DFT results

Within DFT (r2SCAN), cubic perovskite LiSrF3 is found to have a r2SCAN electronic dielectric constant of 2.33.